Simulation summary

Compound	Space group	Method	Heat of formation [eV/atom]
MgAlB$_4$	#191	r2SCAN	-0.18
Ti$_3$IrTe$_6$	#148	r2SCAN	-0.67
CrTh$_3$N$_6$	#36	r2SCAN	-1.57
La2TaIr3Si4	P-4m2	r2SCAN	-0.93